formula; case; method; remark; shortest C_ads–W_surf bond distance [angstrom]
CF3 adsorbed on bare W(110); coverage 0.88 per nm², intact; rev-vdW-DF2; at best metastable, as a reacted form is lower in r2SCAN+rVV10; 2.22